HSE06@PBE gives a sheet of hafnium tin sulfide (HfSn₂S₆) (No. 148) (2-layer-thick film) a calculated direct band gap of 1.974 eV. HSE06@PBE predicts that YGe₂NbO₈ (No. 82) has a calculated width of the largest electronic gap close to EF of 4.916 eV and a calculated HOMO-LUMO gap of 4.916 eV. DFT-LDA predicts that SiGe (No. 45) has a N(E) within ~0.4 eV of EF of 0.162 states/eV per atom. DFT (PBEsol) gives the BaAsBr (010) surface (No. 9) (9.8 Å slab) (remark: doubtful: the cells may differ in a second way, such as a distortion that only some of them made, so their differences needn't come from the stated change) an electron affinity χ of 3.30 eV.